crystal & symmetry & system & method & remark & mean phonon-defect scattering rate (0.5 THz) [ns⁻¹] & mean phonon-defect scattering rate (1 THz) [ns⁻¹] & mean phonon-defect scattering rate (1.5 THz) [ns⁻¹] & mean phonon-defect scattering rate (2 THz) [ns⁻¹] & mean phonon-defect scattering rate (3 THz) [ns⁻¹] & mean phonon-defect scattering rate (4 THz) [ns⁻¹] \\
\hline
rhombohedral IGZO & R3m & B interstitial (B_i), modeled as ordered, q = +3 defects at 1E20/cm³, no phonon scattering by electrons or holes & PBEsol (partly with r2SCAN force constants) + T-matrix and Boltzmann transport & the same calculation in r2SCAN missed its lab check on dopants that give free carriers; the defect's scattering is probably a little low; the real, disordered material conducts heat much less well & 0.33 & 8.6 & 100 & 200 & 120 & 120 \\